Simulation summary

* ScHfPt4Si2 (Amm2, No. 38), Ge-for-Si substitution (Ge(Si)) (next to 3 Hf and 6 Pt), 25% Ge: WC density of states within about 0.4 eV of the Fermi level 0.354 states/eV per atom
* Hf4TiC2N3 (Immm, No. 71), Cl-for-C substitution (Cl(C)), 1 in 6: SOGGA density of states within about 0.4 eV of the Fermi level 0.334 states/eV per atom
* ZrNi6Ge6 (P-31m): PBEsol density of states within about 0.4 eV of the Fermi level 0.626 states/eV per atom
* TaNbMo5P7 (P3m1), neutral Mo vacancy (site 2 of 5), 42-atom cell: r2SCAN-L density of states within about 0.4 eV of the Fermi level 0.427 states/eV per atom
* ordered Hf0.2Zr0.8Co (P4/mmm, No. 123): PBEsol density of states within about 0.4 eV of the Fermi level 1.018 states/eV per atom, spin polarisation near the Fermi level -1.82 %
* UFe2B6 (Immm, No. 71): PBEsol density of states within about 0.4 eV of the Fermi level 0.753 states/eV per atom, spin polarisation near the Fermi level 18.01 %, largest spin moment on one atom 0.729 μB
* PdNiGe (P4/nmm, No. 129), Ga-for-Ni substitution (Ga(Ni)), 1 in 8: PBEsol density of states within about 0.4 eV of the Fermi level 0.417 states/eV per atom
* Au5Ag2 (P-1, No. 2), neutral Au vacancy (V(Au)) (next to 3 Ag and 9 Au), 28-atom cell: r2SCAN density of states within about 0.4 eV of the Fermi level 0.259 states/eV per atom
* Mg2Pd4In3 (P-3m1, No. 164), neutral In vacancy (V(In)) (14-fold site), 36-atom cell: r2SCAN density of states within about 0.4 eV of the Fermi level 0.352 states/eV per atom
* RuCu4Al5 (Cm), neutral Al vacancy (next to 5 Al, 4 Cu and 2 Ru), 30-atom cell: HSE06 density of states within about 0.4 eV of the Fermi level 0.285 states/eV per atom
* LaY5Bi6 (C2/m, No. 12), Te-for-Bi substitution (Te(Bi)) (site 2 of 2), 1 in 18: HSE06 (remark: doubtful) density of states within about 0.4 eV of the Fermi level 0.142 states/eV per atom
* Pt2CuGa (I4/mmm, No. 139): rMS-RPBEl density of states within about 0.4 eV of the Fermi level 0.265 states/eV per atom